Relaxed structures from a DFT study of the aqueous cleavage of the In-O bond of In(OH)2(H2O)-OSi(OH)3 (a cluster model of a silicate of In) by OH⁻; 3 further explicit waters, hydrolysis

They can include metastable forms and fragments. Learned potentials proposed many of the starting structures.

The products' complex (14 H, 1 In, 11 O and 1 Si atoms, charge -1, singlet), relaxed in B3LYP-D4 in a continuum of water:
27
pbc="F F F"
O -0.974 3.039 1.364
Si -1.553 3.162 -0.158
O -0.355 3.17 -1.273
O -2.31 4.624 -0.188
O -2.647 1.99 -0.486
In 0.397 -0.475 0.124
O -1.611 -0.382 -0.575
O 2.337 -1.158 0.709
O 1.087 1.024 -1.235
O -0.352 -2.441 1.279
O 0.019 0.708 1.865
O 0.672 -2.141 -1.601
O 1.907 -3.685 0.315
H -0.589 2.124 1.605
H 0.243 2.342 -1.283
H -2.675 4.926 -1.032
H -1.665 -0.769 -1.461
H 2.492 -0.882 1.624
H 2.252 -2.764 0.554
H 2.017 1.224 -1.052
H -1.197 -2.753 0.918
H -2.269 1.045 -0.555
H -0.555 0.222 2.475
H 1.175 -2.876 -1.183
H 1.237 -1.809 -2.316
H 0.304 -3.144 1.07
H 2.613 -4.322 0.495

The products' complex (14 H, 1 In, 11 O and 1 Si atoms, charge -1, singlet), relaxed in B3LYP-D4 in a continuum of water:
27
pbc="F F F"
O -3.976 2.752 0.596
Si -2.581 1.973 0.211
O -2.055 1.158 1.535
O -1.463 3.062 -0.273
O -3.012 0.957 -0.993
In 0.786 -0.097 -0.765
O -1.008 -0.532 -1.763
O 2.656 -0.481 -1.618
O 0.715 2.005 -1.181
O 0.417 0.252 1.294
O 0.843 -2.383 -0.225
O 0.124 -2.133 2.398
O 3.541 -2.733 -0.596
H -3.95 3.397 1.317
H -1.107 0.825 1.496
H 0.791 2.159 -2.134
H -1.208 -1.477 -1.677
H 3.151 0.346 -1.716
H -0.817 -2.255 2.593
H -0.592 2.681 -0.649
H 1.039 0.902 1.654
H 0.553 -2.474 0.717
H 1.789 -2.672 -0.249
H 0.215 -1.177 2.116
H -2.274 0.345 -1.319
H 3.37 -1.823 -0.983
H 4.054 -2.577 0.212

The reactants' complex (14 H, 1 In, 11 O and 1 Si atoms, charge -1, singlet), relaxed in B3LYP-D4 in a continuum of water:
27
pbc="F F F"
O 0.291 2.847 1.142
Si -0.333 2.355 -0.308
O 0.788 2.467 -1.502
O -1.462 3.504 -0.702
O -0.927 0.863 -0.204
In 0.052 -0.95 -0.921
O -1.525 -1.639 -2.125
O 1.658 -0.885 0.469
O 1.219 0.061 -2.423
O -0.941 -2.165 0.843
O -1.539 0.029 2.272
O 0.964 -3.077 -1.528
O 1.188 0.656 2.514
H 0.675 2.124 1.696
H 1.002 1.578 -1.941
H -2.117 3.72 -0.023
H -2.166 -0.92 -2.224
H 2.444 -0.559 0.006
H 1.429 0.041 1.741
H 0.808 -0.068 -3.29
H -1.236 -1.471 1.497
H -1.431 0.437 1.369
H -0.663 0.203 2.673
H 1.332 -3.556 -0.767
H 0.294 -3.673 -1.902
H -1.757 -2.585 0.527
H 1.95 0.664 3.111
